Computed values

Formula & Case & Theory & Remark & Result \\
\hline
(0001) surface of ruthenium with every fcc hollow occupied by one hydrogen atom & C atom (in C3H7O; bonded to 3 H and C; one of 2 alike) of reacted acetone (turned into C3H7O (with H from the slab, on Ru)), 0.99 nm⁻² coverage & r2SCAN ΔSCF on r2SCAN+rVV10 geometries & other products may be lower; the hole is probably overscreened in this small cell & core-level C 1s binding energy (from the Fermi level, calibrated to one measured line) 284.72 eV \\
the aqueous cleavage of the Ti-N bond of Ti(OOH)(OH)2-NHTi(OH)3 (a cluster model of titanium nitride in peroxide) by HO2⁻ (keeping its O-O bond) & 3 further explicit waters, etchant at 1 mol/L, a path on which the metal first binds the new group & PBE0-D3(BJ)/SMD//B3LYP-D4 & this method missed its lab check; includes the metal's uptake of water; the metal may hold too few waters; forms with a further bridge, which can be much lower, were left out & Gibbs energy of the fourth transition state relative to the separated reactants (Ti-N breaks, 25 °C) -34.6 kJ/mol; Gibbs energy of the product complex relative to the separated reactants (25 °C) -118.2 kJ/mol \\